{"compound": "As2PN5", "space_group": "Cm, #8", "method": "DFT-PBEsol", "mean nearest-neighbour (NN) distance of phosphorus for a coordination number of 4 [Å]": 1.767, "mean nearest-neighbour (NN) distance of arsenic for a coordination number of 4 [Å]": 1.824}
{"compound": "In2Al3P3As2", "space_group": "R3m, #160", "method": "revPBE+D3(BJ)", "directional harmonic mean hole mass ⟨1/m_h*⟩⁻¹ [m_0]": 0.252}